Computed values

Q: What does SevenNet-l3i5 (machine-learned potential) give for Mo2RhPt (Cmmm) (+4.5% shear strain between [100] and [010])?
A: The energy relative to the unstrained structure is 12.40 meV atom⁻¹ and the stress in shear is 5.782 GPa.

Q: What does HSE06+D3 give for C₆H₃I₂NSe₃ (P-1) (+3% uniaxial strain along [010], other dimensions held)?
A: The energy relative to the unstrained structure is 0.361 meV atom⁻¹ and the uniaxial stress σ (positive in tension) is 0.303 GPa.